Simulation summary

formula & symmetry & method & result \\
\hline
monoclinic Cs$_{3}$La$_{2}$NpSe$_{6}$ & C2/m & r2SCAN+rVV10 & shortest Np–Se distance 2.97 angstrom; shortest La–Se distance 3.03 angstrom; shortest Cs–Se distance 3.60 angstrom \\
tetragonal VW$_{6}$Mo & P4/mmm & DFT-r2SCAN & shortest V–W distance 2.71 angstrom; shortest W–W distance 2.71 angstrom; shortest W–Mo distance 2.73 angstrom \\
tetragonal Zr$_{10}$MnBi$_{5}$ & I422 & DFT-r2SCAN & shortest Mn–Bi distance 2.83 angstrom; shortest Zr–Zr distance 2.83 angstrom; shortest Zr–Mn distance 2.96 angstrom; shortest Zr–Bi distance 3.00 angstrom \\
hexagonal Nd$_{3}$NiGaSe$_{7}$ & P6$_{3}$ & DFT-r2SCAN & shortest Ga–Se distance 2.38 angstrom; shortest Ni–Se distance 2.56 angstrom; shortest Nd–Se distance 2.95 angstrom \\
orthorhombic Hf$_{2}$RuPt$_{5}$ & Pbam & DFT-r2SCAN & shortest Hf–Pt distance 2.77 angstrom; shortest Hf–Ru distance 2.77 angstrom; shortest Pt–Pt distance 2.80 angstrom \\
monoclinic FeP$_{2}$O$_{7}$ & P2$_{1}$ & r2SCAN+U & shortest P–O distance 1.50 angstrom; shortest Fe–O distance 1.97 angstrom \\
monoclinic C$_{4}$H$_{8}$AgNO$_{4}$S$_{2}$ & P2$_{1}$/c & r2SCAN+rVV10 & shortest O–H distance 0.98 angstrom; shortest C–H distance 1.09 angstrom; shortest O–N distance 1.24 angstrom; shortest C–S distance 1.82 angstrom; shortest Ag–S distance 2.51 angstrom \\
triclinic SrCuZn(PO$_{4}$)$_{2}$ & P$\bar{1}$ & r2SCAN+U & shortest P–O distance 1.51 angstrom; shortest Cu–O distance 1.93 angstrom; shortest Zn–O distance 1.96 angstrom; shortest Sr–O distance 2.51 angstrom \\
orthorhombic K$_{2}$CuCl$_{3}$F & Amm2 & r2SCAN+rVV10 & shortest Cu–F distance 1.92 angstrom; shortest Cu–Cl distance 2.23 angstrom; shortest K–F distance 2.78 angstrom \\
Na3Sc2TcO6 & C2/m & DFT-r2SCAN & shortest Tc–O distance 2.06 angstrom; shortest Sc–O distance 2.10 angstrom; shortest Na–O distance 2.38 angstrom \\
tetragonal Mg$_{30}$CoFeO$_{32}$ & P4/mmm & r2SCAN+U & shortest Co–O distance 2.07 angstrom; shortest Mg–O distance 2.07 angstrom; shortest Fe–O distance 2.13 angstrom \\
tetragonal CaPt$_{2}$InSn & P4/nmm & DFT-r2SCAN & shortest Pt–Sn distance 2.59 angstrom; shortest Pt–In distance 2.73 angstrom; shortest Ca–Pt distance 3.39 angstrom \\
triclinic C$_{22}$H$_{24}$N$_{4}$O$_{4}$Zn & P$\bar{1}$ & r2SCAN+rVV10 & shortest H–C distance 1.08 angstrom; shortest C–O distance 1.27 angstrom; shortest N–C distance 1.29 angstrom; shortest C–C distance 1.38 angstrom; shortest Zn–O distance 2.04 angstrom \\
Mn2Ru4GaGe & R-3m & DFT-r2SCAN & shortest Ru–Ge distance 2.56 angstrom; shortest Mn–Ru distance 2.57 angstrom; shortest Ru–Ga distance 2.59 angstrom \\
monoclinic LiMoO$_{2}$(PO$_{4}$) & P2$_{1}$/c & DFT-r2SCAN & shortest P–O distance 1.53 angstrom; shortest Mo–O distance 1.68 angstrom; shortest Li–O distance 2.01 angstrom \\
monoclinic Ca$_{4}$NiGa & C2/c & DFT-r2SCAN & shortest Ca–Ni distance 2.91 angstrom; shortest Ca–Ga distance 3.12 angstrom \\
orthorhombic Ir$_{5}$Al & Cmmm & DFT-r2SCAN & shortest Ir–Ir distance 2.67 angstrom; shortest Ir–Al distance 2.70 angstrom \\
monoclinic LiNpBr$_{5}$ & C2/c & r2SCAN+rVV10 & shortest Li–Br distance 2.52 angstrom; shortest Np–Br distance 2.72 angstrom \\
triclinic C$_{8}$H$_{6}$N$_{6}$O$_{5}$ & P$\bar{1}$ & r2SCAN+rVV10 & shortest C–H distance 1.08 angstrom; shortest O–N distance 1.22 angstrom; shortest N–N distance 1.28 angstrom; shortest C–N distance 1.31 angstrom; shortest C–O distance 1.33 angstrom; shortest C–C distance 1.38 angstrom \\
BaAg2F6 & C2/c & DFT-r2SCAN & shortest Ag–F distance 2.05 angstrom; shortest Ba–F distance 2.60 angstrom \\
rhombohedral PdBrF & R$\bar{3}$m & r2SCAN+rVV10 & shortest Pd–F distance 2.06 angstrom; shortest Pd–Br distance 2.38 angstrom \\
monoclinic Cu$_{2}$HfTeS$_{2}$ & C2/m & DFT-r2SCAN & shortest Cu–S distance 2.31 angstrom; shortest Hf–S distance 2.41 angstrom; shortest Cu–Te distance 2.56 angstrom \\
BaFeAm2S5 & I4/mcm & DFT-r2SCAN & shortest Fe–S distance 2.24 angstrom; shortest Am–S distance 2.78 angstrom; shortest Ba–S distance 3.34 angstrom \\
cubic CaScCu$_{4}$ & F$\bar{4}$3m & DFT-r2SCAN & shortest Cu–Cu distance 2.55 angstrom; shortest Ca–Cu distance 3.00 angstrom; shortest Sc–Cu distance 3.00 angstrom \\
tetragonal BaCaMg$_{2}$ & P4/mmm & DFT-r2SCAN & shortest Ca–Mg distance 3.44 angstrom; shortest Ba–Mg distance 3.81 angstrom \\
monoclinic Sr$_{2}$CrNpS$_{6}$ & P2$_{1}$/c & DFT-r2SCAN & shortest Cr–S distance 2.41 angstrom; shortest Np–S distance 2.58 angstrom; shortest Sr–S distance 2.98 angstrom \\
tetragonal TiIr$_{2}$Zn & P4/mmm & DFT-r2SCAN & shortest Ti–Ir distance 2.64 angstrom; shortest Ir–Zn distance 2.65 angstrom \\
monoclinic CsTlHgSe$_{2}$ & P2/c & r2SCAN+rVV10 & shortest Hg–Se distance 2.49 angstrom; shortest Tl–Se distance 2.96 angstrom; shortest Cs–Se distance 3.60 angstrom \\
rhombohedral Au$_{3}$Bi & R$\bar{3}$m & DFT-r2SCAN & shortest Au–Au distance 2.78 angstrom; shortest Au–Bi distance 3.24 angstrom \\
monoclinic NaFeTaSe$_{3}$ & P2$_{1}$/m & DFT-r2SCAN & shortest Fe–Se distance 2.41 angstrom; shortest Ta–Se distance 2.57 angstrom; shortest Na–Se distance 2.96 angstrom \\
hexagonal La$_{3}$FeAl$_{3}$Ge$_{2}$ & P$\bar{6}$2m & DFT-r2SCAN & shortest Fe–Al distance 2.71 angstrom; shortest Al–Ge distance 2.95 angstrom; shortest La–Fe distance 2.97 angstrom \\
Fe3GeN & Cmcm & DFT-r2SCAN & shortest Fe–N distance 1.90 angstrom; shortest Fe–Ge distance 2.51 angstrom \\